Simulation summary

W-for-Ru substitution at the Σ7 (321)[1̄11] STGB of CsCl-type RuAl, substituting for Ru 1.2 Å from the boundary plane, one solute atom per 1.00 nm²
functional: DFT (r2SCAN)
remark: not checked against measurements
impurity segregation energy with respect to a substitutional lattice site in bulk RuAl (negative if bound): -0.48 eV